Calculated properties

r2SCAN predicts that NaInSi2O6 (C2/c) has an elastic constant (C46) of 0.6 GPa. r²SCAN + spin-orbit coupling gives CsBiSeS (R3m) a valence spin splitting of 78 meV and a conduction spin splitting of 0.00 meV. r2SCAN predicts that Mg3TaRh4 (R-3m) has a colour CIELAB (L*) of 77, a colour CIELAB (a*) of 3, a colour CIELAB (b*) of 1 and a colour CIELAB (C*) of 3. r2SCAN predicts that the 119Sn Mössbauer resonance in MgNiRhSn (F-43m) has an isomer shift against CaSnO3 or SnO2 (Sn) of 1.24 mm/s and a quadrupole splitting (Sn) of 0.00 mm/s. r2SCAN gives SrIrPdGa2 (P4/nmm) a states at the Fermi level of 0.49 per eV per atom. r2SCAN gives ScNbP (Pnma) a volume of 17.1 Å³ per atom. r²SCAN+U predicts that ZnTiV(PO4)3 (Cc) has an electrons per atom (filled shells, P 3p) of 1.0, a band centre from the valence band top (filled shells, P 3p) of -7.14 eV, an electrons per atom (filled shells, O 2p) of 5.0 and a band centre from the valence band top (filled shells, O 2p) of -4.92 eV. r2SCAN gives Ca5Ge2P (Pbam) a colour CIELAB (L*) of 71, a colour CIELAB (a*) of -2, a colour CIELAB (b*) of -1 and a colour CIELAB (C*) of 2.